{"compound": "Zr₂AgAl₂", "space_group": "No. 127", "method": "PBEsol", "remark": "without LO-TO splitting", "highest optical phonon frequency at Γ [cm^-1]": 387}
{"compound": "Ti₄In", "space_group": "No. 71", "method": "r2SCAN+SOC", "remark": "doubtful: it includes the strain energy of another functional's geometry", "formation energy per atom [eV per atom]": -0.11}
{"compound": "ScPd₅As", "space_group": "No. 123", "system": "Al dopant on an As site, 1 in 4", "method": "LDA", "remark": "doubtful: it includes the strain energy of another functional's geometry", "energy of substitution [eV]": -0.79}
{"compound": "LaAgInGa(110) surface", "space_group": "No. 216", "system": "5.0 Å film", "method": "HSE12+SOC", "conduction band minimum below the vacuum level [eV]": 3.43}
{"compound": "FrAt", "space_group": "No. 221", "method": "HSE06", "atomic volume [A^3/atom]": 55.4}
{"compound": "NbWS3Te", "space_group": "Pm", "system": "neutral S vacancy (site 2 of 3), 36-atom cell", "method": "rVV10", "mean density of states in a window of roughly ±0.4 eV centred on EF [states/eV per atom]": 0.464}
{"compound": "ordered Sn₀.₂₅Ge₀.₇₅Te", "space_group": "No. 6", "system": "neutral Ge-on-Te antisite defect (site 3 of 4), 32-atom cell, from the pure elements", "method": "LDA", "remark": "doubtful: it includes the strain energy of another functional's geometry", "formation energy [eV]": 1.72}
{"compound": "Mg2Cd3Se3Te2", "space_group": "Cm", "system": "neutral Cd-on-Te antisite (next to 1 Cd and 3 Mg), 30-atom cell, from the pure elements", "method": "PET-OMat-S+D3(BJ) (machine-learned potential)", "formation energy [eV]": 3.59}
{"compound": "ordered GaP₀.₈₇₅As₀.₁₂₅", "space_group": "No. 156", "system": "Zn dopant on a Ga site (site 6 of 8), 1 in 24", "method": "r2SCAN", "a-axis length [Å]": 3.851, "length of lattice vector c [Å]": 25.52, "avg. dopant–NN distance (4 neighbors) [Å]": 2.371, "volume change per atom [%]": -0.197}
{"compound": "MnC₂O₆", "space_group": "No. 148", "system": "2D form, 2 layers", "method": "HSE06", "conduction band minimum below the vacuum level [eV]": 5.66}
{"compound": "Li12Ta3BiO16", "space_group": "R3m", "method": "LDA", "remark": "doubtful: it includes the strain energy of another functional's geometry", "formation energy per atom [eV per atom]": -2.59}
{"compound": "GeTe₂", "space_group": "No. 15", "experimental value": "GeTe2 (amorphous): optical gap = 0.85 eV (film, as-deposited by vacuum evaporation, Tauc plot)", "method": "AM05", "calculated electronic band gap [eV]": 0.00}
{"compound": "Y₂GaTe(001) surface", "space_group": "No. 63", "system": "4.1 Å film", "method": "HISS", "remark": "doubtful: it includes the strain energy of another functional's geometry", "γ_surf [J m⁻²]": 1.01}
{"compound": "MgSnBi₂(110) surface", "space_group": "No. 122", "system": "7.1 Å film", "method": "r2SCAN", "conduction band minimum below the vacuum level [eV]": 4.36}
{"compound": "WH", "space_group": "No. 164", "system": "Mo dopant on a W site, 1 in 18", "method": "r2SCAN", "mean density of states in a window of roughly ±0.4 eV centred on EF [states/eV per atom]": 0.355}
{"compound": "PbS", "space_group": "P63/mmc", "system": "(11-20) surface, 8.1 Å film", "experimental value": "PbS (Fm-3m): ionisation energy = 5 eV (photoemission threshold)", "method": "LDA", "ionization potential (IP) [eV]": 4.57}